DFT results

- rhombohedral AgBiSe2 (R-3m), Bi on Se's site, in the growth that favours it most: r²SCAN with HSE06 band edges ΔHf (EF = E_VBM + Eg/2) 1.56 eV
- mullite-type Al8O5(BO4)(BO3)3, (101)-oriented surface, 2 O termination above O, a half-occupied layer of Al2O2B4, Al and 2 O: r²SCAN surface energy 1.1 J/m^2
- BaPbF6 (barium hexafluoroplumbate(IV)) (No. 148), hydrogen in an interstitial position (H_i): HSE06 charge-state transition level (+/−) referenced to the VBM 4.33 eV, charge-state transition level (+/−) under the CBM 1.03 eV
- Ag3TaTe2Se2 (Cmm2), (100) surface, ending in Te over half a plane of Ag and AgTaSe2, from the bulk band edges: HSE06 ionisation energy 6.0 eV
- Ba2ScO3F (No. 107), barium monovacancy (VBa), Wyck. 2a, frac. coords. 0 0 0: r²SCAN with HSE06 band edges number of singly occupied orbitals in the +2 charge state 0.00, number of singly occupied orbitals in the -1 charge state 1, number of singly occupied orbitals in the -2 charge state 0.00
- Cs2LiScCl6 (R-3m), Zr on Sc's site, site 3b at 0 0 0.5: HSE06 (remark: further charges may be stable) charge-state transition level (+/0) referenced to the VBM 3.98 eV, charge-state transition level (+/0) under the CBM 1.43 eV
- Ba2Cd(BO3)2 (C2/m), (001) surface, ending in Ba over 2 O, from the bulk band edges: r²SCAN ionisation energy 4.2 eV
- arsenopyrite-type RuSbS, (100)-oriented surface, S termination above Ru: r²SCAN half the trace of the surface stress tensor (tensile positive) -0.3 N/m